Calculated properties

[r2SCAN] (111)-oriented La2GeAs surface (Cmcm, orthorhombic): surface formation energy = 0.70 J/m^2
[rev-vdW-DF2] NbMoSe4 (niobium molybdenum selenide) (P-6m2, hexagonal): volume per atom = 21.0 A^3/atom